Computed values

r²SCAN predicts that an O atom (bonded to 2 In and 1 Ga; 3.51 Å from the defect) at an O vacancy (charge +2; the missing O was bonded to 2 In and 1 Ga; nearest metals In at 2.2 Å, In at 2.4 Å, Ga at 2.8 Å, Ga at 3.1 Å and Ga at 3.4 Å) in amorphous ternary oxide containing indium and gallium in a mole ratio of 1 to 1 (remark: not checked against measurements; a learned potential made the glass; includes a lasting rearrangement of the glass; without the cell's charged background, about 0.2 eV higher per unit of positive charge; with the core hole its sign may differ) has a ΔEB(O 1s, initial state) with respect to the pristine-film O average of 0.20 eV and an O 1s BE shift (initial state only, same atom, defective minus pristine) of 0.19 eV.
r²SCAN gives an O atom (bonded to 3 Ga; 2.90 Å from the defect) at an O vacancy (charge 0; the missing O was bonded to 1 Ga and 2 Zn; nearest metals Ga at 1.5 Å, Zn at 1.7 Å, Zn at 1.9 Å, Ga at 2.7 Å and Ga at 2.7 Å) in amorphous InGaZnO4 (cooled at 270 K/ps) (remark: not checked against measurements; a learned potential made the glass; includes a lasting rearrangement of the glass; with the core hole its sign may differ) a ΔEB(O 1s, initial state) with respect to the pristine-film O average of 0.14 eV and an O 1s BE shift (initial state only, same atom, defective minus pristine) of 0.01 eV.
r²SCAN predicts that an O atom (bonded to 2 In and 1 Zn; 2.55 Å from the defect) at interstitial H (charge -1; as H on metal; nearest metals Zn at 1.7 Å, In at 1.9 Å, Zn at 2.3 Å, In at 2.7 Å and In at 3.3 Å) in a-In–Ga–Zn–O with cation ratio In:Ga:Zn = 3:1:1 (remark: not checked against measurements; a learned potential made the glass; usually not the lowest form at this charge; includes a lasting rearrangement of the glass; without the cell's charged background, about 0.2 eV higher per unit of positive charge; with the core hole its sign may differ) has a ΔEB(O 1s, initial state) with respect to the pristine-film O average of -0.37 eV and an O 1s BE shift (initial state only, same atom, defective minus pristine) of -0.19 eV.
r²SCAN gives an O atom (bonded to 2 In and 1 Ga; 3.78 Å from the defect) at interstitial H (charge -1; as a hydroxyl; nearest metals Ga at 2.4 Å, In at 2.5 Å, Ga at 2.8 Å, Ga at 2.9 Å and In at 3.0 Å) in a-In–Ga–Zn–O with cation ratio In:Ga:Zn = 1:2:1 (remark: not checked against measurements; a learned potential made the glass; it may ionize in a larger cell; metals trap two of the electrons, and in HSE06 such forms are almost never as stable as charge +1; includes a lasting rearrangement of the glass; without the cell's charged background, about 0.2 eV higher per unit of positive charge; with the core hole its sign may differ) a ΔEB(O 1s, initial state) with respect to the pristine-film O average of -0.34 eV and an O 1s BE shift (initial state only, same atom, defective minus pristine) of -0.01 eV.
r²SCAN gives an O atom (neighbours Zn at 1.95 Å (which has 5 O), Zn at 1.96 Å (4 O), Zn at 2.07 Å (4 O), In at 2.20 Å (4 O); 3.38 Å from the defect) at an O vacancy (charge 0; the missing O was bonded to 2 In and 2 Zn; nearest metals Zn at 1.7 Å, In at 1.7 Å, In at 2.3 Å, Zn at 3.0 Å and Ga at 3.5 Å) in a-In–Ga–Zn–O with cation ratio In:Ga:Zn = 1:1:2 (remark: not checked against measurements; a learned potential made the glass; the structure isn't a minimum in HSE06; with the core hole its sign may differ) a ΔEB(O 1s, initial state) with respect to the pristine-film O average of 0.18 eV and an O 1s BE shift (initial state only, same atom, defective minus pristine) of -0.24 eV.
r²SCAN predicts that an O atom (bonded to 4 In; 3.04 Å from the defect) at an O vacancy holding one H (charge -1; as H on metal; the missing O was bonded to 3 In; nearest metals In at 2.1 Å, In at 2.1 Å, In at 3.1 Å, In at 3.6 Å and Ga at 3.7 Å) in a-In–Ga–Zn–O with cation ratio In:Ga:Zn = 10:1:1 (remark: not checked against measurements; a learned potential made the glass; it may ionize in a larger cell; metals trap two of the electrons, and in HSE06 such forms are almost never as stable as charge +1; includes a lasting rearrangement of the glass; without the cell's charged background, about 0.2 eV higher per unit of positive charge; with the core hole its sign may differ) has a ΔEB(O 1s, initial state) with respect to the pristine-film O average of 0.10 eV and an O 1s BE shift (initial state only, same atom, defective minus pristine) of 0.04 eV.
r²SCAN predicts that an O atom (bonded to 3 In and 1 Zn; 3.89 Å from the defect) at an O vacancy holding two H (charge +2; as one H on metal and a hydroxyl; the missing O was bonded to 1 In and 3 Zn; nearest metals Zn at 1.8 Å, In at 2.0 Å, Zn at 2.4 Å, Zn at 2.4 Å and In at 3.6 Å) in a-In–Ga–Zn–O with cation ratio In:Ga:Zn = 5:1:6 (remark: not checked against measurements; a learned potential made the glass; includes a lasting rearrangement of the glass; without the cell's charged background, about 0.2 eV higher per unit of positive charge; with the core hole its sign may differ) has a ΔEB(O 1s, initial state) with respect to the pristine-film O average of -0.15 eV and an O 1s BE shift (initial state only, same atom, defective minus pristine) of 0.16 eV.
r²SCAN predicts that an O atom (bonded to 1 In, 1 Ga and 2 Zn; 3.05 Å from the defect) at an O vacancy holding one H (charge +1; as H on metal; the missing O was bonded to 2 In and 2 Zn; nearest metals Zn at 2.0 Å, In at 2.2 Å, In at 2.2 Å, Zn at 2.5 Å and Zn at 3.5 Å) in a-In–Ga–Zn–O with cation ratio In:Ga:Zn = 2:1:1 (remark: not checked against measurements; a learned potential made the glass; without the cell's charged background, about 0.2 eV higher per unit of positive charge; with the core hole its sign may differ) has a ΔEB(O 1s, initial state) with respect to the pristine-film O average of -0.07 eV and an O 1s BE shift (initial state only, same atom, defective minus pristine) of 0.12 eV.
r²SCAN predicts that an O atom (bonded to 1 In and 3 Zn; 3.64 Å from the defect) at an O vacancy (charge +2; the missing O was bonded to 3 In; nearest metals In at 2.1 Å, In at 2.3 Å, In at 2.9 Å, Zn at 2.9 Å and Zn at 3.1 Å) in amorphous In-Zn oxide (In:Zn = 1:5) (remark: not checked against measurements; a learned potential made the glass; includes a lasting rearrangement of the glass; without the cell's charged background, about 0.2 eV higher per unit of positive charge; with the core hole its sign may differ) has a ΔEB(O 1s, initial state) with respect to the pristine-film O average of -0.18 eV and an O 1s BE shift (initial state only, same atom, defective minus pristine) of -0.27 eV.
r²SCAN gives an O atom (bonded to 2 In and 2 Zn; 3.75 Å from the defect) at an O vacancy holding two H (charge +2; as one H on metal and a hydroxyl; the missing O was bonded to 4 In; nearest metals In at 1.9 Å, In at 2.2 Å, In at 2.3 Å, In at 2.3 Å and Zn at 3.5 Å) in amorphous ternary oxide containing indium and zinc in a mole ratio of 1 to 1 (remark: not checked against measurements; a learned potential made the glass; without the cell's charged background, about 0.2 eV higher per unit of positive charge; with the core hole its sign may differ) a ΔEB(O 1s, initial state) with respect to the pristine-film O average of 0.03 eV and an O 1s BE shift (initial state only, same atom, defective minus pristine) of 0.33 eV.
r²SCAN gives an O atom (bonded to 2 Ga and 1 Zn; 2.71 Å from the defect) at interstitial H (charge -1; as a hydroxyl; nearest metals Ga at 2.4 Å, Zn at 2.5 Å, Zn at 2.5 Å, Zn at 2.6 Å and Zn at 3.0 Å) in amorphous ternary oxide containing gallium and zinc in a mole ratio of 1 to 2 (remark: not checked against measurements; a learned potential made the glass; it may ionize in a larger cell; metals trap two of the electrons, and in HSE06 such forms are almost never as stable as charge +1; without the cell's charged background, about 0.2 eV higher per unit of positive charge; with the core hole its sign may differ) a ΔEB(O 1s, initial state) with respect to the pristine-film O average of 0.24 eV and an O 1s BE shift (initial state only, same atom, defective minus pristine) of -0.15 eV.
r²SCAN predicts that an O atom (bonded to 4 In; 3.28 Å from the defect) at an O vacancy (charge 0; the missing O was bonded to 1 In and 2 Zn; nearest metals In at 1.7 Å, Zn at 1.7 Å, Zn at 2.6 Å, In at 3.5 Å and In at 3.6 Å) in amorphous ternary oxide containing indium and zinc in a mole ratio of 5 to 1 (remark: not checked against measurements; a learned potential made the glass; with the core hole its sign may differ) has a ΔEB(O 1s, initial state) with respect to the pristine-film O average of 0.19 eV and an O 1s BE shift (initial state only, same atom, defective minus pristine) of -0.18 eV.
r²SCAN predicts that an O atom (bonded to 3 Ga; 3.30 Å from the defect) at an O vacancy holding two H (charge 0; as two H on metals; the missing O was bonded to 3 Ga; nearest metals Ga at 1.6 Å, Ga at 1.8 Å, Ga at 2.7 Å, Ga at 2.8 Å and Ga at 3.4 Å) in amorphous Ga₂O₃ (remark: not checked against measurements; a learned potential made the glass; with the core hole its sign may differ) has a ΔEB(O 1s, initial state) with respect to the pristine-film O average of -0.29 eV and an O 1s BE shift (initial state only, same atom, defective minus pristine) of -0.44 eV.
r²SCAN gives an O atom (bonded to 3 Ga; 3.03 Å from the defect) at an O vacancy (charge +2; the missing O was bonded to 3 Ga; nearest metals Ga at 1.8 Å, Ga at 2.1 Å, Ga at 2.3 Å, In at 2.8 Å and Ga at 3.3 Å) in a-In–Ga–Zn–O with cation ratio In:Ga:Zn = 1:4:1 (remark: not checked against measurements; a learned potential made the glass; includes a lasting rearrangement of the glass; without the cell's charged background, about 0.2 eV higher per unit of positive charge; with the core hole its sign may differ) a ΔEB(O 1s, initial state) with respect to the pristine-film O average of -0.15 eV and an O 1s BE shift (initial state only, same atom, defective minus pristine) of -0.56 eV.
r²SCAN gives an O atom (bonded to 2 Ga and 2 Zn; 2.94 Å from the defect) at an O vacancy (charge 0; the missing O was bonded to 1 In, 1 Ga and 1 Zn; nearest metals Zn at 1.5 Å, Ga at 1.6 Å, In at 2.5 Å, Ga at 3.1 Å and Ga at 3.1 Å) in a-In–Ga–Zn–O with cation ratio In:Ga:Zn = 1:3:2 (remark: not checked against measurements; a learned potential made the glass; with the core hole its sign may differ) a ΔEB(O 1s, initial state) with respect to the pristine-film O average of 0.32 eV and an O 1s BE shift (initial state only, same atom, defective minus pristine) of -0.27 eV.
r²SCAN gives an O atom (bonded to 1 Ga and 3 Zn; 2.52 Å from the defect) at interstitial H (charge -1; as a hydroxyl; nearest metals Zn at 2.4 Å, Zn at 2.4 Å, Zn at 2.4 Å, Ga at 2.9 Å and Zn at 2.9 Å) in amorphous ternary oxide containing gallium and zinc in a mole ratio of 1 to 5 (remark: not checked against measurements; a learned potential made the glass; metals trap two of the electrons, and in HSE06 such forms are almost never as stable as charge +1; without the cell's charged background, about 0.2 eV higher per unit of positive charge; with the core hole its sign may differ) a ΔEB(O 1s, initial state) with respect to the pristine-film O average of 0.16 eV and an O 1s BE shift (initial state only, same atom, defective minus pristine) of 0.12 eV.